Computed values

SevenNet-0 (machine-learned potential) gives Cd2ZnO3 (space group Cc) a volume per atom of 15 Å^3/atom.